Calculated properties

DFT (r2SCAN) predicts that an O atom (bonded to 1 In and 2 Ga; 3.25 Å from the defect) at an O vacancy holding one H (charge -1; as H on metal; the missing O was bonded to 2 In and 1 Zn; nearest metals In at 1.9 Å, Zn at 2.2 Å, In at 2.2 Å, Ga at 3.3 Å and Ga at 3.6 Å) in glassy InGaZnO<sub>4</sub> (remark: not checked against measurements; a learned potential made the glass; it may ionize in a larger cell; metals trap two of the electrons, and in HSE06 such forms are almost never as stable as charge +1; includes a lasting rearrangement of the glass; without the cell's charged background, about 0.2 eV higher per unit of positive charge; with the core hole its sign may differ) has an initial-state O 1s binding-energy shift (relative to its element's mean in the defect-free film) of 0.06 eV and an initial-state O 1s binding-energy shift (relative to the same atom without the defect) of -0.07 eV.